With r²SCAN+rVV10, we obtain for Bi<sub>2</sub>Ba<sub>3</sub> in P-3m1, No. 164 (remark: without LO-TO splitting) a top optical phonon of 98 cm-1.
With r²SCAN+U+rVV10, we obtain for CrF4 in C2/c (remark: without LO-TO splitting) a top optical phonon of 822 cm-1.
Calculations on GaMn in R-3m, No. 166 with r2SCAN meta-GGA (remark: without LO-TO splitting) yield a top optical phonon of 273 cm-1.
Calculations on Ca3Ga2Sn2SiO12 in I41/acd with r2SCAN meta-GGA (remark: without LO-TO splitting) yield a top optical phonon of 939 cm-1.
Calculations on InLaBaO<sub>4</sub> in P2<sub>1</sub>/c, No. 14 with r2SCAN meta-GGA (remark: without LO-TO splitting) yield a top optical phonon of 662 cm-1.
With r²SCAN+rVV10, we obtain for AlInZn<sub>3</sub>Se<sub>6</sub> in R3, No. 146 (remark: without LO-TO splitting) a top optical phonon of 363 cm-1.
Calculations on V<sub>4</sub>MnSe<sub>8</sub> in F-43m, No. 216 with r2SCAN meta-GGA (remark: without LO-TO splitting) yield a top optical phonon of 319 cm-1.
Calculations on Ag3Cr(PO4)2 in C2/m with r²SCAN+U (remark: has imaginary modes; without LO-TO splitting) yield a top optical phonon of 1118 cm-1.
Calculations on Lu<sub>2</sub>CaO<sub>4</sub> in Cmcm, No. 63 with r2SCAN meta-GGA (remark: without LO-TO splitting) yield a top optical phonon of 625 cm-1.
With r²SCAN+rVV10, we obtain for AuTlCl<sub>4</sub> in C2/c, No. 15 (remark: without LO-TO splitting) a top optical phonon of 354 cm-1.
Calculations on GaInO<sub>3</sub> II with r2SCAN meta-GGA (remark: without LO-TO splitting) yield a top optical phonon of 674 cm-1.
With r2SCAN meta-GGA, we obtain for InLaPO in R-3m, No. 166 (remark: without LO-TO splitting) a top optical phonon of 423 cm-1.
With r2SCAN meta-GGA, we obtain for epsilon-SnCu<sub>3</sub> in Cmcm, No. 63 (remark: without LO-TO splitting) a top optical phonon of 220 cm-1.
With r2SCAN meta-GGA, we obtain for LiCs<sub>2</sub>PO<sub>4</sub> in Cmc2<sub>1</sub>, No. 36 (remark: without LO-TO splitting) a top optical phonon of 1050 cm-1.
Calculations on BaSbO<sub>2</sub>F in Cmcm, No. 63 with r2SCAN meta-GGA (remark: has imaginary modes; without LO-TO splitting) yield a top optical phonon of 656 cm-1.
Calculations on Sm<sub>3</sub>Sb<sub>5</sub>O<sub>12</sub> in I-43m, No. 217 with r2SCAN meta-GGA (remark: without LO-TO splitting) yield a top optical phonon of 684 cm-1.
With r2SCAN meta-GGA, we obtain for RbSc(SeO3)2 in P63mc (remark: without LO-TO splitting) a top optical phonon of 920 cm-1.
Calculations on InScMn<sub>2</sub>O<sub>6</sub> in R3, No. 146 with r²SCAN+U (remark: without LO-TO splitting) yield a top optical phonon of 603 cm-1.
With r²SCAN+U+rVV10, we obtain for CoS<sub>2</sub>O<sub>6</sub>F<sub>2</sub> in P-3, No. 147 (remark: without LO-TO splitting) a top optical phonon of 1237 cm-1.
With r²SCAN+rVV10, we obtain for AlAg<sub>2</sub>SbTe<sub>4</sub> in I-4, No. 82 (remark: without LO-TO splitting) a top optical phonon of 292 cm-1.
Calculations on BaCuCO<sub>3</sub>F<sub>2</sub> in P6<sub>3</sub>/m, No. 176 with r2SCAN meta-GGA (remark: without LO-TO splitting) yield a top optical phonon of 1424 cm-1.
Calculations on LiO<sub>2</sub> in P2<sub>1</sub>/c, No. 14 with r2SCAN meta-GGA (remark: has imaginary modes; without LO-TO splitting) yield a top optical phonon of 1246 cm-1.
Calculations on LiMgAlF6 in P321 with r2SCAN meta-GGA (remark: without LO-TO splitting) yield a top optical phonon of 679 cm-1.
With r²SCAN+rVV10, we obtain for SnAu<sub>2</sub>BaSe<sub>4</sub> in C222<sub>1</sub>, No. 20 (remark: without LO-TO splitting) a top optical phonon of 234 cm-1.
With r2SCAN meta-GGA, we obtain for perovskite SrHfS3 in Pnma (remark: without LO-TO splitting) a top optical phonon of 365 cm-1.
Calculations on MgAg<sub>6</sub>F<sub>12</sub> in R-3, No. 148 with r2SCAN meta-GGA (remark: without LO-TO splitting) yield a top optical phonon of 466 cm-1.
With r2SCAN meta-GGA, we obtain for IrNa<sub>4</sub>O<sub>4</sub> in I4/m, No. 87 (remark: without LO-TO splitting) a top optical phonon of 709 cm-1.
With r2SCAN meta-GGA, we obtain for InAgSrF<sub>6</sub> in P4<sub>2</sub>nm, No. 102 (remark: has imaginary modes; without LO-TO splitting) a top optical phonon of 515 cm-1.
Calculations on Fe10O11 in P-1 with r²SCAN+U (remark: without LO-TO splitting) yield a top optical phonon of 536 cm-1.
Calculations on AsBiSr2Zn in P21/m with r²SCAN+rVV10 (remark: without LO-TO splitting) yield a top optical phonon of 268 cm-1.
Calculations on Ag<sub>3</sub>Sm<sub>2</sub>RbSe<sub>5</sub> in Cmcm, No. 63 with r²SCAN+rVV10 (remark: without LO-TO splitting) yield a top optical phonon of 192 cm-1.
With r²SCAN+rVV10, we obtain for SnMgAg<sub>2</sub>Se<sub>4</sub> in I-42m, No. 121 (remark: without LO-TO splitting) a top optical phonon of 287 cm-1.